First-principles data

Crystal & Space group & Method & Remark & Highest optical phonon frequency at Γ [cm^-1] \\
\hline
CsVO2(SeO3) & P21 & DFT-r2SCAN & without LO-TO splitting & 987 \\